DFT results

formula  symmetry  case  method  remark  energy difference ΔE with respect to the Cm arrangement having 50% dissimilar-atom pairs [meV per atom]
ordered Ga0.5Al0.5N  Cm, no. 8  Cm order with 56% unlike pairs  DFT (PBEsol)  -  -0.398
Ga2AlAs3  Cm  -  DFT (PBEsol)  -  -0.812
ordered Sn0.1875Si0.3125Ge0.5  Cm, no. 8  Cm order with 54% unlike pairs  PET-OMat-S (machine-learned potential)  -  -3.513
In3As2Sb  Cm  Cm order with 44% unlike pairs  DFT-LDA  doubtful: it includes the strain energy of another functional's geometry  4.251
MgCdZnO3  P1  Cm order with 56% unlike pairs  DFT (PBEsol)  -  -20.43
GaAl2N3  Cm, no. 8  Cm order with 39% unlike pairs  DFT (PBEsol)  doubtful: it includes the strain energy of another functional's geometry  0.835
ordered WS0.75Se1.25  Cm, no. 8  Cm order with 40% unlike pairs  GFN1-xTB (tight binding)  -  3.587
MgZn2O3  Cm  Cm order with 39% unlike pairs  DFT (PBEsol)  -  1.421
SnSSe  Cm, no. 8  Cm order with 42% unlike pairs  DFT-LDA  doubtful: it includes the strain energy of another functional's geometry  0.417
ordered WS1.25Se0.75  Cm, no. 8  Cm order with 35% unlike pairs  MACE-MPA-0+D3(BJ) (machine-learned potential)  -  1.331